Computed values

initially adsorbate-free W(110) slab with H added at an areal density of 4.7 nm⁻², recoil ejection of W from the surface, kick along the outward normal to the W atom, which has 10 W-W and 2 W-H bonds to the surface and lies 1.11 Å below the highest atom, 0.85 nm² cell at 0 K
functional: r2SCAN meta-GGA
remark: this method missed its lab check on differences between elements' cohesive energies; the free atom's calculated spin isn't the real one's
frozen-atom removal energy (to take neutral W far away with every atom frozen): 10.29 eV

initially adsorbate-free Al(110) slab with Cl added at an areal density of 4.4 nm⁻², recoil ejection of Al from the surface, kick along the outward normal to the Al atom, which has 7 Al-Al and 2 Al-Cl bonds to the surface and lies 2.12 Å below the highest atom, 0.90 nm² cell at 0 K
functional: PBEsol on r2SCAN geometries
remark: the same calculation in r2SCAN missed its lab check on differences between elements' cohesive energies
frozen-atom removal energy (to take neutral Al far away with every atom frozen): 4.46 eV

initially adsorbate-free Mo(110) slab with H added at an areal density of 7.2 nm⁻², recoil ejection of MoH from the surface, kick along the outward normal to the group MoH as a whole with ligands that it shared with its neighbours, which has 10 Mo-Mo, 1 Mo-H and 2 H-Mo bonds to the surface and whose Mo lies 1.11 Å below the highest atom, 0.84 nm² cell at 0 K
functional: r2SCAN+rVV10 on r2SCAN geometries
remark: the same calculation in r2SCAN missed its lab check on differences between elements' cohesive energies
frozen-atom removal energy (to take neutral MoH far away with every atom frozen): 9.20 eV

reconstructed m-HfO$_2$(001) (initially bare) with 2.8 per nm² of O→2 Br substitutions, recoil ejection of Br from the surface, kick along the outward normal to the Br atom, which has 1 Br-Hf bond to the surface and is outermost, 1.06 nm² cell at 0 K
functional: HSE06 on r2SCAN geometries
remark: not checked against measurements
frozen-atom removal energy (to take neutral Br far away with every atom frozen): 4.90 eV

Br-modified Si(100) (3.4 Br atoms/nm² added to the clean p(2×2) buckled-dimer surface), recoil ejection of Br from the surface, kick along the outward normal to the Br atom, which has 1 Br-Si bond to the surface and is outermost, 1.18 nm² cell at 0 K
functional: RPBE on r2SCAN geometries
remark: the same calculation in r2SCAN missed its lab check on differences between elements' cohesive energies
frozen-atom removal energy (to take neutral Br far away with every atom frozen): 3.25 eV

a-Al$_2$O$_3$ with OH (reconstructed) + 1.8 HF nm⁻², recoil ejection of AlF2 from the surface, kick along the outward normal to the group AlF2 as a whole, which has 2 Al-O bonds to the surface and whose Al lies 1.68 Å below the highest atom, 1.11 nm² cell at 0 K
functional: r2SCAN meta-GGA
remark: not checked against measurements; a learned potential made the glass
frozen-atom removal energy (to take neutral AlF2 far away with every atom frozen): 8.37 eV